DFT results

1. O(0.5 ML, 3-fold hollow, 2×1)/W(110) versus a-SiO$_{2}$ with 4.1 OH/nm², initial uptake of Mo(CO)6 with no inhibitor, precursor pressure at the surface 10 Pa: transition-state theory on r2SCAN+rVV10 (no better than guessing on published processes) (remark: this method missed its lab check on sticking probabilities; first steps on ideal surfaces, not a film's selectivity; one patch of a glass that a learned potential made; the limits are for a further step that takes 1 s or no time; the slab has a lower form; this approach missed its lab check on selectivity) lower limit of the decimal logarithm of the uptake rate on W covered with O relative to that on SiO$_{2}$ at 150 °C 6.9, lower limit of the decimal logarithm of the uptake rate on W covered with O relative to that on SiO$_{2}$ at 250 °C 2.9, lower limit of the decimal logarithm of the uptake rate on W covered with O relative to that on SiO$_{2}$ at 350 °C 0.1, upper bound of the common logarithm of the ratio of the uptake rate on O-covered W to that on SiO$_{2}$ at 150 °C 9.9, upper bound of the common logarithm of the ratio of the uptake rate on O-covered W to that on SiO$_{2}$ at 250 °C 8.8, upper bound of the common logarithm of the ratio of the uptake rate on O-covered W to that on SiO$_{2}$ at 350 °C 7.8